Computed values

orthorhombic Br5In4Na [#71]
functional: HSE06
computed VBM–CBM gap: 1.06 eV

tetragonal Fe7LiN2 [#139]
functional: r2SCAN
net magnetic moment μ: 1.90 μB per atom

triclinic Cs2S11Sn5 [#1]
functional: r2SCAN
theoretical density: 3.69 g/cm³
energy relative to competing phases: 40 meV/atom
E_coh: 3.46 eV atom⁻¹

L12 Co3Pt
functional: r2SCAN
largest local moment: 2.12 μ_B
magnetic polarization J: 1.52 T
magnitude of the spin polarisation of the Fermi-level density of states: 67 %
E(lowest non-FM order) − E(FM): 165.2 meV per magnetic atom
measured: Co3Pt (phase not stated): saturation magnetisation 1.382 T

orthorhombic FeLi2O3 [#43]
functional: r2SCAN+U
E(lowest non-FM order) − E(FM): -9 meV per magnetic atom

La2SnI2 [R-3m]
functional: r2SCAN+rVV10
computed band gap Eg of an isolated single layer: 0.45 eV

orthorhombic AlCuHf [#63]
functional: r2SCAN
theoretical density: 9.43 g/cm³
E_coh: 5.02 eV atom⁻¹
D(EF): 0.52 per eV per atom

monoclinic Ba2O8Zr3 [#12]
functional: r2SCAN
cell volume per atom: 16.6 Å³ per atom

cubic K2Te [#225]
functional: r2SCAN
theoretical density: 2.50 g/cm³
energy relative to competing phases: -179 meV/atom
E_coh: 2.55 eV atom⁻¹
measured: density 2.51 g/cm³ (fluorite, X-ray), cohesive energy 2.52 eV per atom (heats of formation)

Tl3BrCl2 [P-3m1]
functional: r2SCAN+rVV10
cell volume per atom: 28.5 Å³ per atom

rhombohedral N5Na3Sn2Zr2 [#160]
functional: r2SCAN
E_f: -0.87 eV atom⁻¹

monoclinic I5InSi [#13]
functional: r2SCAN+rVV10
E_f: -0.45 eV atom⁻¹

triclinic Lu3Na3O12Te2 [#1]
functional: HSE06
E_f: -2.27 eV atom⁻¹

cubic Cr3Si [#223]
functional: PBE
B0: 247 GPa

monoclinic BBaBeF7 [#4], start: r²SCAN
functional: G₀W₀@r2SCAN
smallest direct quasiparticle gap from G0W0 on top of r2SCAN: 13.03 eV
energy difference between the lowest direct and fundamental quasiparticle gaps (G₀W₀, r²SCAN starting point): 0.15 eV

trigonal KMg2Sb2 [#164], no spin
functional: r2SCAN
E_f: -0.52 eV atom⁻¹